Simulation summary

## trigonal Sr2YS3 (space group P-3m1), neutral yttrium vacancy (V(Y)), 24-atom supercell, elemental reference states
DFT-PBEsol results
E_form: 2.5 eV

## Ca3YAu4 (space group Im-3m), neutral Ca vacancy, 32-atom cell, from the pure elements
DFT-PBEsol results
E_form: 2.3 eV